Calculated properties

compound	case	theory	remark	dTS(Co–N) of the bond cleaved in the reaction [Å]	minimum possible magnitude of the transition state's imaginary frequency [1/cm]
clean copper (111) surface	reaction Co(CO)3(NO) → Co(CO)3* + NO*, slab cell with a surface area of 0.88 nm²	r2SCAN+rVV10	a structure isn't fully relaxed	2.46	182